{"formula": "potassium gadolinium zinc sulfide (KGdZnS3)", "sg": "Cmcm", "xc": "DFT-PBE", "maximum local moment m_max [Bohr magnetons]": 6.87, "net magnetization [T]": 0.00, "E(lowest non-FM order) − E(FM) [meV per magnetic atom]": -5}
{"formula": "potassium sodium manganese oxide (KNaMn2O4)", "sg": "C2/m", "xc": "r2SCAN+U+rVV10", "maximum local moment m_max [Bohr magnetons]": 3.33, "net magnetization [T]": 0.00, "E(lowest non-FM order) − E(FM) [meV per magnetic atom]": -46}
{"formula": "GdPt2Sn intermetallic", "sg": "P63/mmc", "xc": "DFT-PBE", "maximum local moment m_max [Bohr magnetons]": 6.96, "net magnetization [T]": 0.00, "absolute spin polarisation at the Fermi level [%]": 0.0, "E(lowest non-FM order) − E(FM) [meV per magnetic atom]": -1}
{"formula": "chromium vanadium oxide (Cr2VO6)", "sg": "P21", "xc": "r2SCAN+U+rVV10", "maximum local moment m_max [Bohr magnetons]": 2.10, "net magnetization [T]": 0.67, "absolute spin polarisation at the Fermi level [%]": 100, "E(lowest non-FM order) − E(FM) [meV per magnetic atom]": 14}
{"formula": "LiPr2OsO6", "sg": "P21/c", "xc": "DFT (r2SCAN)", "remark": "4f moments left out", "maximum local moment m_max [Bohr magnetons]": 1.34, "net magnetization [T]": 0.00, "E(lowest non-FM order) − E(FM) [meV per magnetic atom]": -21}
{"formula": "strontium iridium oxide (Sr3Ir2O9)", "sg": "C2", "xc": "DFT (r2SCAN)", "maximum local moment m_max [Bohr magnetons]": 0.93, "net magnetization [T]": 0.00}
{"formula": "La3MnO3PTe", "sg": "P4/nmm", "xc": "hybrid DFT (HSE06)", "maximum local moment m_max [Bohr magnetons]": 4.09, "net magnetization [T]": 0.00, "E(lowest non-FM order) − E(FM) [meV per magnetic atom]": -426}
{"formula": "manganese iron cobalt silicide (MnFe4CoSi4)", "sg": "Cm", "xc": "DFT-PBE", "maximum local moment m_max [Bohr magnetons]": 2.66, "net magnetization [T]": 0.44, "absolute spin polarisation at the Fermi level [%]": 87, "E(lowest non-FM order) − E(FM) [meV per magnetic atom]": 1153}
{"formula": "nickel rhodium fluoride (NiRhF6)", "sg": "R-3", "xc": "DFT-PBE", "maximum local moment m_max [Bohr magnetons]": 1.71, "net magnetization [T]": 0.35, "absolute spin polarisation at the Fermi level [%]": 97, "E(lowest non-FM order) − E(FM) [meV per magnetic atom]": 17}
{"formula": "rubidium manganese iodide (Rb2MnI4)", "sg": "P21/m", "xc": "r2SCAN+U", "remark": "the magnetic order is undecided", "maximum local moment m_max [Bohr magnetons]": 4.51, "net magnetization [T]": 0.00, "E(lowest non-FM order) − E(FM) [meV per magnetic atom]": 0.0}
{"formula": "CaCoNi4 intermetallic", "sg": "P6/mmm", "xc": "DFT (r2SCAN)", "maximum local moment m_max [Bohr magnetons]": 1.98, "net magnetization [T]": 0.55, "absolute spin polarisation at the Fermi level [%]": 65, "E(lowest non-FM order) − E(FM) [meV per magnetic atom]": 18}
{"formula": "Sb4TeTi3Zr2", "sg": "P-3m1", "xc": "DFT (r2SCAN)", "maximum local moment m_max [Bohr magnetons]": 0.35, "net magnetization [T]": 0.00, "absolute spin polarisation at the Fermi level [%]": 0.0, "E(lowest non-FM order) − E(FM) [meV per magnetic atom]": -1}
{"formula": "HgMn2O4", "sg": "I41/a", "xc": "r2SCAN+U", "maximum local moment m_max [Bohr magnetons]": 3.39, "net magnetization [T]": 1.08, "E(lowest non-FM order) − E(FM) [meV per magnetic atom]": 8.6}
{"formula": "Eu4PdPt3 intermetallic", "sg": "Pmm2", "xc": "DFT (r2SCAN)", "maximum local moment m_max [Bohr magnetons]": 6.74, "net magnetization [T]": 1.65, "absolute spin polarisation at the Fermi level [%]": 88, "E(lowest non-FM order) − E(FM) [meV per magnetic atom]": 6}
{"formula": "potassium hexafluoromanganate (K2MnF6)", "sg": "P63mc", "xc": "DFT (r2SCAN)", "maximum local moment m_max [Bohr magnetons]": 2.44, "net magnetization [T]": 0.27, "E(lowest non-FM order) − E(FM) [meV per magnetic atom]": 0.0}
{"formula": "iron niobium iodide (FeNbI6)", "sg": "P-31m", "xc": "r2SCAN+U", "maximum local moment m_max [Bohr magnetons]": 3.66, "net magnetization [T]": 0.18, "E(lowest non-FM order) − E(FM) [meV per magnetic atom]": 1}
{"formula": "Sr8YNi", "sg": "Cmcm", "xc": "DFT (r2SCAN)", "maximum local moment m_max [Bohr magnetons]": 0.06, "net magnetization [T]": 0.01, "absolute spin polarisation at the Fermi level [%]": 22}
{"formula": "yttrium manganese oxide (YMn3O6)", "sg": "C2/m", "xc": "DFT (r2SCAN)", "maximum local moment m_max [Bohr magnetons]": 3.24, "net magnetization [T]": 0.00, "E(lowest non-FM order) − E(FM) [meV per magnetic atom]": -68}
{"formula": "lithium copper fluoride (Li2CuF6)", "sg": "P42/mnm", "xc": "DFT (r2SCAN)", "maximum local moment m_max [Bohr magnetons]": 0.56, "net magnetization [T]": 0.00, "E(lowest non-FM order) − E(FM) [meV per magnetic atom]": -9}
{"formula": "indium molybdenum fluoride (InMoF6)", "sg": "R-3", "xc": "DFT (r2SCAN)", "maximum local moment m_max [Bohr magnetons]": 1.73, "net magnetization [T]": 0.00, "E(lowest non-FM order) − E(FM) [meV per magnetic atom]": -1}
{"formula": "ZnMn2O4F2", "sg": "P42/mnm", "xc": "DFT-PBE", "maximum local moment m_max [Bohr magnetons]": 2.14, "net magnetization [T]": 0.00, "E(lowest non-FM order) − E(FM) [meV per magnetic atom]": -56}
{"formula": "copper nickel oxide (CuNi4O5)", "sg": "C2/m", "xc": "DFT (r2SCAN)", "maximum local moment m_max [Bohr magnetons]": 1.57, "net magnetization [T]": 0.00, "E(lowest non-FM order) − E(FM) [meV per magnetic atom]": -97}
{"formula": "technetium dioxide (TcO2)", "sg": "P21/c", "xc": "DFT (r2SCAN)", "maximum local moment m_max [Bohr magnetons]": 1.18, "net magnetization [T]": 0.00, "E(lowest non-FM order) − E(FM) [meV per magnetic atom]": -119}
{"formula": "elpasolite Cl6Cs2EuK", "xc": "r2SCAN+rVV10", "remark": "the magnetic order is undecided", "maximum local moment m_max [Bohr magnetons]": 6.10, "net magnetization [T]": 0.20, "E(lowest non-FM order) − E(FM) [meV per magnetic atom]": 0.0}
{"formula": "Cr2As", "sg": "P4/nmm", "measured": "ordered moment 0.4 μB (Cu2Sb type, for Cr, site M(I))", "xc": "DFT-PBE", "maximum local moment m_max [Bohr magnetons]": 1.84, "net magnetization [T]": 0.00, "absolute spin polarisation at the Fermi level [%]": 0.0}
{"formula": "calcium ruthenium boride (CaRu3B2)", "sg": "P6/mmm", "xc": "DFT (r2SCAN)", "maximum local moment m_max [Bohr magnetons]": 0.46, "net magnetization [T]": 0.24, "absolute spin polarisation at the Fermi level [%]": 48, "E(lowest non-FM order) − E(FM) [meV per magnetic atom]": 1}
{"formula": "Cs2LiMn3Cl12", "sg": "C2/m", "xc": "r2SCAN+U+rVV10", "maximum local moment m_max [Bohr magnetons]": 3.81, "net magnetization [T]": 0.29, "E(lowest non-FM order) − E(FM) [meV per magnetic atom]": 34}
{"formula": "barium iron oxide (Ba4Fe4O9)", "sg": "P2/m", "xc": "r2SCAN+U", "maximum local moment m_max [Bohr magnetons]": 3.82, "net magnetization [T]": 0.00, "E(lowest non-FM order) − E(FM) [meV per magnetic atom]": -175}
{"formula": "iron chromium oxide (Fe4Cr2O9)", "sg": "Cc", "xc": "r2SCAN+U", "maximum local moment m_max [Bohr magnetons]": 3.89, "net magnetization [T]": 0.00, "E(lowest non-FM order) − E(FM) [meV per magnetic atom]": -178}
{"formula": "Co2F3", "sg": "R-3c", "xc": "r2SCAN+U", "maximum local moment m_max [Bohr magnetons]": 2.29, "net magnetization [T]": 0.00, "E(lowest non-FM order) − E(FM) [meV per magnetic atom]": -6}
{"formula": "VTcCl6", "sg": "P-1", "xc": "r2SCAN+U+rVV10", "maximum local moment m_max [Bohr magnetons]": 2.44, "net magnetization [T]": 0.38}
{"formula": "orthorhombic Cr2Mo3O12", "sg": "Pbcn", "xc": "r2SCAN+U", "maximum local moment m_max [Bohr magnetons]": 2.36, "net magnetization [T]": 0.00, "E(lowest non-FM order) − E(FM) [meV per magnetic atom]": -9}